Task: estimate the r2SCAN molecular dynamics result for the N primary knock-on atom (PKA) in B1 N1 (hexagonal BN structure, bonded to 3 B, 192-atom cell at 0 K, at r2SCAN+rVV10's lattice, kicked about 3° off [10-10], 57° from pointing at a bonded neighbour, on a line that passes 0.1 Å from the B atom 2.9 Å ahead) (remark: not checked against measurements).
Answer: energy stored in the relaxed damage (after a recoil of 32.6 eV) 10.12 eV and energy stored in the relaxed damage (after a recoil of 35.7 eV) 9.32 eV